Computed values

1. polar orthorhombic HfO2 (#29), H_i-Ta_Hf, charge -2, C1 symmetry: PBEsol at r2SCAN's lattice length of the defect's H-Ta bond 1.791 Å